NaSrBa$_2$ in P4mm, #99 (on the lattice of Ba2SrCa) was studied in OFR2, where its electronic density of states near the Fermi level (within about 0.2 eV) equals 1.237 states/eV per atom and its Fermi velocity averaged over the Fermi surface equals 2.718 10⁵ m/s. Ca2Rh2Zn in Immm was studied in OFR2, where its electronic density of states near the Fermi level (within about 0.2 eV) equals 0.630 states/eV per atom. NiNbTi in Ima2, #46 was studied in HSE, where its electronic density of states near the Fermi level (within about 0.2 eV) equals 0.766 states/eV per atom. Within LDA, Cu$_4$RhTa in F$\bar{4}$3m, #216 is found to have an electronic density of states near the Fermi level (within about 0.2 eV) of 0.319 states/eV per atom. Ga$_4$Zn$_2$InMgBa$_2$ in C222, #21 was studied in HSE (remark: doubtful), where its electronic density of states near the Fermi level (within about 0.2 eV) equals 0.354 states/eV per atom. Within OFR2, Zn$_4$NiLu in P$\bar{6}$m2, #187 is found to have an electronic density of states near the Fermi level (within about 0.2 eV) of 0.486 states/eV per atom. ZnFe$_6$Ge in P4/mmm, #123 (+1.6% biaxial strain in the (001) plane) was studied in PBEsol+SOC, where its electronic density of states near the Fermi level (within about 0.2 eV) equals 0.514 states/eV per atom, its highest spin magnetic moment among all atomic sites equals 2.463 Bohr magnetons and its largest orbital moment magnitude on any atom equals 0.064 Bohr magnetons. RhRuHf$_2$ in Fm$\bar{3}$m, #225 (on the lattice of Ti2RuRh) was studied in GGA-PBEsol, where its electronic density of states near the Fermi level (within about 0.2 eV) equals 0.610 states/eV per atom, its Fermi velocity averaged over the Fermi surface equals 4.816 10⁵ m/s, its unscreened plasma energy averaged over polarisation directions equals 6.060 eV and its ρ$_{0λ}$ averaged over transport directions equals 7.878 10⁻¹⁶ Ω m². SnAl$_3$Ru$_4$ in Pmmm, #47 was studied in r²SCAN, where its electronic density of states near the Fermi level (within about 0.2 eV) equals 0.700 states/eV per atom. half-Heusler SnPtMg was studied in MS1, where its electronic density of states near the Fermi level (within about 0.2 eV) equals 0.418 states/eV per atom and its Fermi velocity averaged over the Fermi surface equals 9.826 10⁵ m/s. Within rMS-RPBEl, Al$_6$RhTi in P4/mmm, #123 is found to have an electronic density of states near the Fermi level (within about 0.2 eV) of 0.281 states/eV per atom. Co$_2$RuFeZr$_2$Sc$_2$ in I4mm, #107 (+2.4% biaxial strain in the (001) plane) was studied in r²SCAN, where its electronic density of states near the Fermi level (within about 0.2 eV) equals 0.393 states/eV per atom, its E$_{strain}$ equals 18.83 meV per atom and its average in-plane stress (σ$_{xx}$ + σ$_{yy}$)/2 (tensile > 0) equals 7.648 GPa. Ag$_4$CaP$_2$ in Cmmm, #65 (+1.6% biaxial strain in the (001) plane) was studied in LDA, where its electronic density of states near the Fermi level (within about 0.2 eV) equals 0.273 states/eV per atom. MgIr$_3$V$_2$ in P4/mmm, #123 was studied in LAK, where its electronic density of states near the Fermi level (within about 0.2 eV) equals 0.841 states/eV per atom. SiW in P4/nmm was studied in HSE, where its electronic density of states near the Fermi level (within about 0.2 eV) equals 0.189 states/eV per atom and its Fermi velocity averaged over the Fermi surface equals 5.884 10⁵ m/s. MgPd$_5$ in Cmmm, #65 was studied in GGA-PBEsol, where its electronic density of states near the Fermi level (within about 0.2 eV) equals 1.044 states/eV per atom, its polycrystalline shear modulus in the Voigt-Reuss-Hill approximation equals 59.41 GPa, its Hill-averaged Young's modulus equals 159.5 GPa, its ν$_H$ equals 0.342, its polycrystalline longitudinal sound velocity equals 4.867 km s⁻¹ and its transverse wave speed c$_T$ in a polycrystalline solid equals 2.385 km s⁻¹.